Computed values

Within HSE06, W on Ga's site in zinc-blende GaAs (F-43m) (charge 0, spin 1/2, about D2d symmetry, nucleus: As with 4 Ga at 2.45 to 2.46 Å, 4.7 Å from the atom with the most spin, mean of 4 alike) (remark: the ground state is unsure; the isotropic part lacks core polarization; in a test radical the isotropic part was over 25% off the all-electron value) is found to have a ⁷⁵As A-tensor principal value closest to zero of 3.83 MHz, a ⁷⁵As principal hyperfine coupling constant of intermediate magnitude of 4.66 MHz and a ⁷⁵As hyperfine principal component Azz (largest in magnitude) of 5.75 MHz.